DFT results

According to r2SCAN, with independent particles, GeSiTe₃ (P3̄1m) has an Im(ñ) of the film at 193 nm of 2.32 and a film refractive index at 193 nm of 1.21.

At the PBEsol, with HSE06's band energies level, Li₂WS₄ (I4̄2m) shows an electron weighted mobility μw (mobility × DOS mass^(3/2)) of 42 cm² V⁻¹ s⁻¹ and an electron mobility μn parallel to c (tetragonal, trigonal or hexagonal symmetry) of 67 cm² V⁻¹ s⁻¹.

According to Meep, on r2SCAN, Hf3Sn (Cmcm) has an extinction ratio of the wire grid at 365 nm of 28.7 dB and a wire-grid polarizer transmittance at 365 nm of 65 %.

At the HSE level, NdTa₃O₉ (P2₁/m) (remark: 4f levels left out) shows a calculated minimum direct band gap of 5.03 eV.